First-principles data

| formula | space group | system | theory | result |
|---|---|---|---|---|
| chalcopyrite AgInTe2(1 1 0) slab | - | 9.1-Å-thick slab | r²SCAN | mean distance to the nearest neighbour 2.750 Å; distance between the film's outermost nuclei 7.818 Å; shortest distance between two atoms 2.699 Å |
| monoclinic In2GaAlP4(0 1 0) slab | Cm | 8.0-Å-thick slab | GGA-PBEsol | surface energy 0.66 J/m2 |
| rhombohedral Ge5Si3C2(11-20) slab | R3m | 3.6-Å-thick slab | MACE-MPA-0 (machine-learned potential) | surface energy 0.48 J/m2 |
| monoclinic SnPtS2Se2 | P2/m | - | DFT-LDA | calculated smallest direct gap 0.994 eV |